* SrPbMg2O2S2 (space group P3m1): rVV10 lowest Γ-point phonon frequency excluding acoustic modes (imaginary reported as negative) 45.08 1/cm
* TiAuAl (space group P-62m): MACE-MPA-0 (machine-learned potential) E_f -0.48 eV per atom
* CaCs2Te2 (space group Ibam, #72): LMBJ orientationally averaged effective hole mass (harmonic average) 1.458 m₀
* cubic TiS2 (space group Fd-3m, #227), +6.75% shear strain between [110] and [001]: BEEF-vdW (remark: without LO-TO splitting) highest phonon wavenumber at q = 0 (without LO–TO splitting) 375 1/cm
* ScCaSe2 (space group R-3m, #166), on the lattice of CaYSe2: HSE12s+SOC computed bandgap 0.00 eV
* InMg5 (space group P4/mmm): DFT-PBEsol lowest Γ-point phonon frequency excluding acoustic modes (imaginary reported as negative) 59.21 1/cm, ρab (phonon-limited, 300 K) 4.840 μΩ cm, c-axis resistivity due to electron-phonon scattering at 300 K 5.901 μΩ cm, electron-phonon interaction constant lambda 0.336, electron mean free path at 300 K 17.88 nm
* Ti2SiO (space group R3m, #160): PBEsol+DMFT computed bandgap 0.00 eV
* Al2LaCaSi2 (space group P-3m1, #164): PET-OMAD-S (machine-learned potential) lowest Γ-point phonon frequency excluding acoustic modes (imaginary reported as negative) 90.96 1/cm
* ordered Cd0.75Zn0.25Se (space group R3m, #160): HSE12s computed bandgap 1.67 eV
* AlIn5As3P3 (space group P3m1, #156): DFT-r2SCAN mean atomic volume 26.1 A^3/atom
* rock-salt InN (space group Fm-3m), +0.5% uniaxial strain along [111]: DFT (LDA) (remark: doubtful: the gap is so narrow that the bands may be crossed or inverted) computed bandgap 0.13 eV [measured: InN (phase not stated): band gap = 0.7 eV (298 K, low doping, approximate)]
* SnAl2GaLa2 (space group Amm2, #38): MACE-MPA-0 (machine-learned potential) mean atomic volume 25.7 A^3/atom
* AlAgZr (space group P-6m2, #187): DFT-r2SCAN E_f -0.33 eV per atom
* LaZn2HgSi (space group I4mm): HISS DOS within ~0.2 eV of EF 0.182 states/eV per atom
* Ag2AlGaSe2Te2 (space group C2): r2SCAN+D3(BJ)-ATM mean atomic volume 27.3 A^3/atom
* LuScGa4S8 (space group C2/m): DFT (LDA) (remark: doubtful: it includes the strain energy of another functional's geometry) E_f -1.12 eV per atom